formula  space group  case  theory  remark  result
hexagonal AlN  P63mc, No. 186  N PKA, wurtzite, coordinated by 4 Al, 192-atom supercell at 0 K, recoil direction about 3° from [000-1] and 3° from the direction to a bonded neighbor, impact parameter 0.1 Å with the Al atom 1.9 Å ahead, single trajectory at a recoil energy of 117 eV  r²SCAN molecular dynamics  -  potential energy over the perfect crystal's (at 2.25 fs) 29.81 eV; potential energy over the perfect crystal's (at 3.47 fs) 76.69 eV; potential energy over the perfect crystal's (at 5.23 fs) 33.24 eV; potential energy over the perfect crystal's (at 7.95 fs) 10.82 eV; potential energy over the perfect crystal's (at 11.56 fs) 35.50 eV; potential energy over the perfect crystal's (at 17.52 fs) 55.22 eV
cubic MgO  Fm-3m, No. 225  Mg PKA, E_PKA = 97.2 eV, one run, T = 0 K, 184 atoms, CN = 6 (O), initial velocity along [-0.1 0.11 -1], 8° off the PKA→bonded neighbor vector, impact parameter b = 0.3 Å to O 2.1 Å ahead  r²SCAN molecular dynamics  -  potential energy over the perfect crystal's (at 34.62 fs) 55.40 eV; potential energy over the perfect crystal's (at 51.58 fs) 61.81 eV; potential energy over the perfect crystal's (at 77.66 fs) 53.81 eV; potential energy over the perfect crystal's (at 114.4 fs) 50.07 eV; potential energy over the perfect crystal's (at 170.72 fs) 46.45 eV; potential energy over the perfect crystal's (at 258.21 fs) 39.12 eV
cubic Si  Fd-3m, No. 227  Si PKA, E_PKA = 14.3 eV, one run, T = 0 K, 144 atoms, CN = 4 (Si), initial velocity along [0.83 -0.98 -1], 5° off the PKA→bonded neighbor vector, impact parameter b = 0.2 Å to Si 2.4 Å ahead  DFT (r2SCAN)  not checked against measurements  potential energy over the perfect crystal's (at the trajectory's highest frame) 11.28 eV
Al2O3  -  recoiling O atom, corundum structure, bonded to 4 Al, 190-atom cell at 0 K, kicked along [-0.2 -0.8 1 -0.17], 61° from pointing at a bonded neighbour, on a line that passes 0.9 Å from the Al atom 3.1 Å ahead, one trajectory after a recoil of 24.8 eV  RPBE on r²SCAN geometries  not checked against measurements  potential energy over the perfect crystal's (at the trajectory's highest frame) 19.42 eV
Si3N4  -  Si PKA, one simulation in a β-Si3N4-type supercell of 182 atoms at 0 K, 35.7 eV transferred to an atom bound to 4 nitrogen atoms, directed roughly 3° off [10-10] and 51° off the direction of a bonded atom, along a line passing 1.1 Å from the silicon atom 2.8 Å further on  RPBE on r²SCAN geometries  not checked against measurements  potential energy over the perfect crystal's (at the trajectory's highest frame) 26.99 eV
cubic SiGe  F-43m, No. 216  Ge PKA, 4-fold coordinated by Si, 144 atoms in the cell, 0 K, knock-on direction ≈3° from [100] and 52° from an outward bond vector, Si atom 4.2 Å ahead and 1.8 Å off that line, one run with recoil energy 17.2 eV  PBEsol on r²SCAN geometries  not checked against measurements  potential energy over the perfect crystal's (at the trajectory's highest frame) 12.69 eV
SiO2  -  recoiling O atom, α-quartz structure, bonded to 2 Si, 180-atom cell at 0 K, kicked along [-0.02 0.02 0.01 -1], 43° from pointing at a bonded neighbour, on a line that passes 1.1 Å from the Si atom 1.2 Å ahead, one trajectory after a recoil of 22.6 eV  HSE06 on r²SCAN geometries  not checked against measurements  potential energy over the perfect crystal's (at the trajectory's highest frame) 18.81 eV
HfO2  -  O PKA, monoclinic baddeleyite structure, axes a < b < c, β = 99°, bonded to 3 Hf, 192-atom cell at 0 K, kicked along [0.79 -1 0.68], 33° from pointing at a bonded neighbour, on a line that passes 1.0 Å from the O atom 2.6 Å ahead, one trajectory after a recoil of 29.7 eV  r²SCAN molecular dynamics  -  potential energy over the perfect crystal's (at 314.62 fs) 14.26 eV; potential energy over the perfect crystal's (at 468.37 fs) 11.81 eV
hexagonal SiC  P63mc, No. 186  C PKA, 4H stacking, struck atom on one of the non-equivalent sites with 4 Si first neighbours, 0 K cell of 192 atoms, knock-on direction [-0.03 -0.97 1 0.8], tilted 57° from the vector to a bonded neighbour, Si atom 4.1 Å ahead along the recoil line and 1.6 Å off it, individual trajectory with 22.6 eV initial kinetic energy  RPBE on r²SCAN geometries  not checked against measurements  potential energy over the perfect crystal's (at the trajectory's highest frame) 18.67 eV
Ge  Fd-3m  recoiling Ge atom, bonded to 4 Ge, 144-atom cell at 0 K, kicked along [0.69 1 -0.38], 54° from pointing at a bonded neighbour, on a line that passes 1.3 Å from the Ge atom 4.5 Å ahead, one trajectory after a recoil of 27.1 eV  r²SCAN molecular dynamics  -  potential energy over the perfect crystal's (at 5.3 fs) 0.90 eV; potential energy over the perfect crystal's (at 8.01 fs) 1.76 eV; potential energy over the perfect crystal's (at 12.16 fs) 3.07 eV; potential energy over the perfect crystal's (at 17.87 fs) 4.18 eV; potential energy over the perfect crystal's (at 26.72 fs) 5.71 eV; potential energy over the perfect crystal's (at 39.68 fs) 10.79 eV